Simulation summary

Formula; Case; Method; Remark; Result
bare Ru(0001) surface; "reaction Ru(chd)(CO)3 → C9H7O3Ru* + H* (by C-H scission; Ru(chd)(CO)3 = tricarbonyl(1,3-cyclohexadiene)ruthenium) at a full inhibitor layer of butanethiol (bound by BuSH → C4H9S* + ½ H2; 5.7 per nm²), 1.57 nm² surface unit cell, gas-phase pressure of 10 Pa"; transition-state theory on optB88-vdW//r2SCAN+rVV10; "not checked against measurements; from a constrained structure, not a true saddle; with estimated vibrations"; log k (base 10, k in s⁻¹) for the surface reaction from the adsorbed state at 250 °C -46.7
amorphous Ta2O5 with 4.7 OH/nm²; "reaction Ru(tmm)(CO)3 → Ru(tmm)(CO)2* + CO (Ru(tmm)(CO)3 = tricarbonyl(trimethylenemethane)ruthenium) at a full inhibitor layer of ethanol (bound by EtOH + OH* → C2H5O* + H2O; 4.7 per nm²), 1.27 nm² surface unit cell, gas-phase pressure of 10 Pa"; transition-state theory on optB88-vdW//r2SCAN+rVV10; "not checked against measurements; a surface atom is drawn up, over an unknown barrier; from a constrained structure, not a true saddle; one patch of a glass that a learned potential made; the slab has a lower form; with estimated vibrations"; log k (base 10, k in s⁻¹) for the surface reaction from the adsorbed state at 250 °C -20.8
amorphous Si3N4 with 4.3 NH2 and 4.3 NH per nm², carrying the product of N-H* + Ru(C6H6)(chd) → N-Ru(C6H6)(chd·H)*; reaction Ru(C6H6)(chd·H)* + H2 → RuH(C6H6)* + chd·H2, 1.16 nm² cell, gas at 10 Pa; transition-state theory on HSE06-D3(BJ)//r2SCAN+rVV10; "not checked against measurements; a lower path may exist; a spin crossing wasn't calculated; its edge-sharing tetrahedra may be unusually reactive; one patch of a glass that a learned potential made; the precursor's own reaction is doubtful; the slab has a lower form; with estimated vibrations"; log k (base 10, k in s⁻¹) for the surface reaction from the adsorbed state at 250 °C 6.3
methylated amorphous SiO2 with 2.8 Si-CH3/nm² and 1.4 OH/nm² (model of SiOCH); "reaction C-H* + RuO4 → C-(RuO4·H)* at a full inhibitor layer of bis(dimethylamino)dimethylsilane (bound by SiMe2(NMe2)2 + H* → SiC4H12N* + C2H7N; 0.7 per nm²), 1.45 nm² surface unit cell, gas-phase pressure of 10 Pa"; transition-state theory on rev-vdW-DF2//r2SCAN+rVV10; "not checked against measurements; one patch of a glass that a learned potential made; the slab may have a lower form; with estimated vibrations"; log k (base 10, k in s⁻¹) for the surface reaction from the adsorbed state at 250 °C 0.1
amorphous Al2O3 with 7.2 OH per nm²; "reaction O-[C3H9Si]* + MoO2Br2 → O-MoO2Br* + [C3H9Si]Br at a full inhibitor layer of (dimethylamino)trimethylsilane (bound by SiMe3(NMe2) + H* → SiC3H9* + C2H7N; 2.7 per nm²), less one molecule per cell,, 1.11 nm² cell, gas at 10 Pa"; transition-state theory on rev-vdW-DF2//r2SCAN+rVV10; "not checked against measurements; one patch of a glass that a learned potential made; the slab has a lower form; with estimated vibrations"; log k (base 10, k in s⁻¹) for the surface reaction from the adsorbed state at 400 °C 1.2
bare W(110) surface; "reaction HfCp(NMe2)3 → Hf(C5H5)(NMe2)2* + NMe2* (HfCp(NMe2)3 = (cyclopentadienyl)tris(dimethylamido)hafnium) at a full inhibitor layer of thiophene (bound by thiophene → C4H4S*; 2.7 per nm²), 1.48 nm² surface unit cell, gas-phase pressure of 10 Pa"; transition-state theory on optB88-vdW//r2SCAN+rVV10; "not checked against measurements; other bonds change too; with estimated vibrations"; log k (base 10, k in s⁻¹) for the surface reaction from the adsorbed state at 250 °C -3.5
amorphous HfO2 with 6.7 OH/nm²; "reaction [C6H5N]H* + Ru(EtCp)2 → [C6H5N]Ru(EtCp)* + EtCpH (Ru(EtCp)2 = bis(ethylcyclopentadienyl)ruthenium) at a full inhibitor layer of aniline (bound by aniline + OH* → C6H6N* + H2O; 4.2 per nm²), less one molecule per cell,, 1.19 nm² surface unit cell, gas-phase pressure of 10 Pa"; transition-state theory on rev-vdW-DF2//r2SCAN+rVV10; "not checked against measurements; one patch of a glass that a learned potential made; with estimated vibrations"; log k (base 10, k in s⁻¹) for the surface reaction from the adsorbed state at 250 °C -14.1
bare Cu(111) surface; "reaction Ru(tmm)(CO)3 → Ru(tmm)(CO)2* + CO* (Ru(tmm)(CO)3 = tricarbonyl(trimethylenemethane)ruthenium) at a full inhibitor layer of aniline (bound by aniline → C6H6N* + ½ H2; 5.4 per nm²), less one molecule per cell,, 1.48 nm² surface unit cell, gas-phase pressure of 10 Pa"; transition-state theory on optB88-vdW//r2SCAN+rVV10; "not checked against measurements; a surface atom is drawn up, over an unknown barrier; from a constrained structure, not a true saddle; with estimated vibrations"; log k (base 10, k in s⁻¹) for the surface reaction from the adsorbed state at 250 °C -15.4
Cu2O(100) with bridging OH at an areal density of 5.6/nm², standing in for copper's native oxide; "reaction [C4H12NSi]* + Ru(tmm)(CO)3 → [C4H12NSi]Ru(tmm)(CO)2* + CO (Ru(tmm)(CO)3 = tricarbonyl(trimethylenemethane)ruthenium) at a full inhibitor layer of bis(dimethylamino)dimethylsilane (bound by SiMe2(NMe2)2 + H* → SiC4H12N* + C2H7N; 1.4 per nm²), less one molecule per cell,, 1.43 nm² surface unit cell, gas-phase pressure of 10 Pa"; transition-state theory on rev-vdW-DF2//r2SCAN+rVV10; "not checked against measurements; an unconfirmed saddle; with estimated vibrations"; log k (base 10, k in s⁻¹) for the surface reaction from the adsorbed state at 250 °C -7.3
clean (100) surface of TiN; "reaction Ru(PhEt)(Et-chd) → Ru(PhEt)* + Et-chd* (Ru(PhEt)(Et-chd) = (1-ethyl-1,4-cyclohexadiene)(ethylbenzene)ruthenium) at a full inhibitor layer of pyridine (bound by pyridine → C5H4N* + ½ H2; 4.5 per nm²), 1.78 nm² surface unit cell, gas-phase pressure of 10 Pa"; transition-state theory on optB88-vdW//r2SCAN+rVV10; "not checked against measurements; a structure isn't fully relaxed; a surface atom is drawn up, over an unknown barrier; from a constrained structure, not a true saddle; its electronic state is in doubt; with estimated vibrations"; log k (base 10, k in s⁻¹) for the surface reaction from the adsorbed state at 250 °C -52.7
amorphous TiO2 with 4.1 OH per nm²; "reaction O-H* + MoO2Cl2 → O-MoO2Cl* + HCl at a full inhibitor layer of butanethiol (bound by BuSH + OH* → C4H9S* + H2O; 2.7 per nm²), less one molecule per cell,, 1.46 nm² cell, gas at 10 Pa"; transition-state theory on optB88-vdW//r2SCAN+rVV10; "not checked against measurements; one patch of a glass that a learned potential made; with estimated vibrations"; log k (base 10, k in s⁻¹) for the surface reaction from the adsorbed state at 400 °C 4.6